Computed values

r2SCAN run on MoCuSi2 [Cm] finished: density = 6.94 g/cm³, energy above competing phases = 32 meV/atom, cohesive energy = 5.04 eV/atom, states at Fermi level = 0.17 per eV per atom
r2SCAN run on Ba1 Rh5 V3 [#11] finished: density = 7.94 g/cm³, energy above competing phases = 91 meV/atom, cohesive energy = 5.12 eV/atom, states at Fermi level = 0.78 per eV per atom
r2SCAN+rVV10 run on Br1 F1 [#19] finished: density = 3.75 g/cm³, energy above competing phases = 36 meV/atom, cohesive energy = 1.79 eV/atom
r2SCAN run on Cu1 Hf1 O6 Y2 [#73] finished: density = 6.49 g/cm³, energy above competing phases = 106 meV/atom, cohesive energy = 6.70 eV/atom
r2SCAN run on Bi1 Si3 Sn3 [#1] finished: density = 5.21 g/cm³, energy above competing phases = 65 meV/atom, cohesive energy = 3.66 eV/atom, states at Fermi level = 0.06 per eV per atom
r2SCAN run on Al6 Fe4 Mg3 Pd6 Zn1 [#123] finished: density = 6.88 g/cm³, cohesive energy = 4.11 eV/atom, states at Fermi level = 0.291 per eV per atom
r2SCAN run on Sr2Ge2Si [P-1] finished: density = 4.19 g/cm³, energy above competing phases = -2 meV/atom, cohesive energy = 3.79 eV/atom, states at Fermi level = 0.29 per eV per atom
r2SCAN+rVV10 run on La2 O5 Sb1 [#2] finished: density = 6.28 g/cm³, energy above competing phases = 75 meV/atom
r2SCAN+U+rVV10 run on TiO(SO3) [P212121] finished: density = 3.22 g/cm³, energy above competing phases = 105 meV/atom
r2SCAN+rVV10 run on HfSn3O5 [P21/c] finished: density = 7.44 g/cm³, energy above competing phases = 45 meV/atom, cohesive energy = 5.70 eV/atom
r2SCAN run on Sc2Fe3Si3 [P4/nmm] finished: density = 4.77 g/cm³, energy above competing phases = 19 meV/atom, cohesive energy = 5.07 eV/atom, states at Fermi level = 0.43 per eV per atom
r2SCAN+rVV10 run on Re(NH3)2O(OH)2 [P1] finished: density = 4.64 g/cm³, energy above competing phases = 57 meV/atom, cohesive energy = 3.95 eV/atom